Computed values

LiInTe2 [P3m1], +2.25% biaxial strain in the (0001) plane, other dimensions held
functional: DFT (PBEsol)
mean distance to the nearest neighbour: 2.753 Å
shortest distance from Te to its first shell of neighbours: 2.690 Å
longest distance from Te to its first shell of neighbours: 2.942 Å

SnPtS₄, 2D slab
functional: r2SCAN meta-GGA
mean distance to the nearest neighbour: 2.426 Å
height between the outermost atoms: 2.797 Å
lattice constant a: 3.607 Å
lattice constant b: 6.229 Å
mean distance from the S site to its 3 nearest neighbours: 2.481 Å

δ-MgB₂H₈, +1% biaxial strain parallel to (100), zero out-of-plane strain
functional: r2SCAN meta-GGA
mean distance to the nearest neighbour: 1.290 Å
shortest distance from B to its first shell of neighbours: 1.206 Å
longest distance from B to its first shell of neighbours: 1.222 Å

Tl₂TeCl₆ [Fm-3m, cubic], +1.5% biaxial strain parallel to (001), zero out-of-plane strain
functional: DFT-LDA
mean distance to the nearest neighbour: 2.723 Å
shortest distance from Te to its first shell of neighbours: 2.509 Å
longest distance from Te to its first shell of neighbours: 2.515 Å